Computed values

CuAu-I ordered InGaAs2 in P-4m2, tin-for-indium substitution complexed with the arsenic vacancy, In and Ga in alternate (001) planes (the real alloy is mostly random), charge 0, atom: As with 2 Ga at 2.49 to 2.50 Å, 1 In at 2.65 Å and 1 Sn at 2.73 Å, 2.7 Å from the defect / HSE06 ΔSCF on r2SCAN geometries (remark: such values missed their lab check; one k-point can split like atoms by about 0.3 eV) / As 3d binding energy shift with respect to the pristine bulk: 0.06 eV